When the (11-20) facet of TaSiC2 in P6_3mc, #186 (8.0 Å film) is calculated with MACE-MPA-0 (machine-learned potential), the surface formation energy is 1.69 J/m².